DFT results

Formula  Symmetry  System  Theory  Remark  Result
beta-Si3N4  P63/m  substitutional Sb impurity at the N site, charge -2, on the N site with 3 Si at 1.73 to 1.74 Å  r²SCAN  such values missed their lab check  initial-state N 1s binding-energy shift from the perfect crystal (one atom 2.8 Å from the defect's centre) -1.17 eV; initial-state N 1s binding-energy shift from the perfect crystal (one atom 2.9 Å from the defect's centre, the 3rd highest in value of 3 sorts there) -2.79 eV; initial-state N 1s binding-energy shift from the perfect crystal (one atom 2.9 Å from the defect's centre, the 2nd highest in value of 3 sorts there) -1.40 eV; initial-state N 1s binding-energy shift from the perfect crystal (one atom 2.9 Å from the defect's centre, the highest in value of 3 sorts there) -1.08 eV; initial-state N 1s binding-energy shift from the perfect crystal (one atom 3.3 Å from the defect's centre) -0.95 eV; initial-state N 1s binding-energy shift from the perfect crystal (one atom 3.4 Å from the defect's centre, the 3rd highest in value of 3 sorts there) -1.42 eV
wurtzite AlN  P63mc  P on Al's site, charge -2  r²SCAN  such values missed their lab check  initial-state N 1s binding-energy shift from the perfect crystal (mean over 2 atoms 1.8 Å from the defect's centre) -0.40 eV; initial-state N 1s binding-energy shift from the perfect crystal (one atom 2.6 Å from the defect's centre) -2.16 eV; initial-state N 1s binding-energy shift from the perfect crystal (one atom 2.9 Å from the defect's centre) -2.62 eV; initial-state N 1s binding-energy shift from the perfect crystal (one atom 3.2 Å from the defect's centre, the lower in value of 2 sorts there) -0.94 eV; initial-state N 1s binding-energy shift from the perfect crystal (mean over 2 atoms 3.2 Å from the defect's centre, the higher in value of 2 sorts there) -0.81 eV; initial-state N 1s binding-energy shift from the perfect crystal (mean over 2 atoms 4.7 Å from the defect's centre) -1.21 eV
hexagonal GaN  -  complex of a Ga monovacancy and a substitutional Si impurity at the Ga site, charge -2  r²SCAN  such values missed their lab check  initial-state N 1s binding-energy shift from the perfect crystal (one atom 1.2 Å from the defect's centre) -1.79 eV; initial-state N 1s binding-energy shift from the perfect crystal (mean over 2 atoms 2.4 Å from the defect's centre) -0.29 eV; initial-state N 1s binding-energy shift from the perfect crystal (one atom 2.7 Å from the defect's centre, the lower in value of 2 sorts there) -2.25 eV; initial-state N 1s binding-energy shift from the perfect crystal (one atom 2.7 Å from the defect's centre, the higher in value of 2 sorts there) -2.18 eV; initial-state N 1s binding-energy shift from the perfect crystal (one atom 3.3 Å from the defect's centre) -0.28 eV; initial-state N 1s binding-energy shift from the perfect crystal (one atom 3.5 Å from the defect's centre) -2.24 eV